| compound | symmetry | system | method | calculated widest gap in the density of states around E_F [eV] | calculated energy of the lowest unoccupied state relative to the highest occupied state [eV] |
|---|---|---|---|---|---|
| AlInSe₂ | R3m | neutral O in an interstitial position, cell size N_atoms = 28 | HSE06 hybrid DFT | 0.430 | 0.000 |